| Formula | Symmetry | System | Method | Result |
|---|---|---|---|---|
| rock-salt HfC | Fm-3m | -2% biaxial strain in the (001) plane | GGA-PBEsol | frequency of the lowest Γ-point optical mode (negative values denote imaginary frequencies) 414.6 cm^-1 |
| AgLiMnS$_2$ | I$\bar{4}$m2, #119 | on the lattice of AgLiZnS2 | GGA-PBEsol | near-Fermi-level density of states (DOS, window half-width ≈ 0.2 eV) 0.327 states/eV per atom; spin polarisation near the Fermi level 22.89 %; maximum atom-resolved spin moment 3.882 μ_B |
| TaRuRhCo | Pmmm, #47 | - | GGA-PBE | bulk elastic modulus 261 GPa |
| RuCo$_3$Si$_8$ | Cmmm, #65 | - | GGA-PBEsol | volume 13.1 A^3/atom |